Formula	Symmetry	System	Theory	Remark	Specific surface energy [J/m^2]
MoSi2-type CuZr2 (001)	-	t_film = 11.0 Å	r²SCAN	-	2.31
magnesium metagermanate (MgGeO3)	C2/m, no. 12	(100) face, t_film = 16.0 Å	SevenNet-l3i5+D3(BJ) (machine-learned potential)	-	1.02
Heusler ScCu2In	Fm-3m	(110) surface, 6.8 Å film	PET-OMat-S (machine-learned potential)	-	1.26
HfGe2	Cmcm	(001) surface, 9.3 Å film	r²SCAN	doubtful: it includes the strain energy of another functional's geometry	1.19